First-principles data

With DD-RSH-CAM, we obtain for an oxygen monovacancy in PdSeO4 (space group C2/c, No. 15) (8f site, fractional coordinates 0.18, 0.08, 0.78) (remark: further charges may be stable) an acceptor ionization energy (0/1-) of 3.44 eV and an Ec − ε(0/1-) of 2.15 eV. Calculations on the Ta3Pd2 (103) surface (space group I4/mmm, No. 139) (outermost layer Ta, subsurface Ta and Pd) with r2SCAN yield a WF of 3.87 eV.